180° domain wall on the (100) plane in tetragonal PbTiO₃; r2SCAN+rVV10; mean bond distance around Ti atoms in the domain interior: 1.929 angstrom; mean bond distance around Pb atoms in the domain interior: 2.644 angstrom; Ti mean bond length (domain wall): 1.971 angstrom; Pb mean bond length (domain wall): 2.823 angstrom; mean bond length about Pb atoms at the energy maximum along the wall-migration path: 2.831 angstrom; mean bond length about Ti atoms at the energy maximum along the wall-migration path: 1.995 angstrom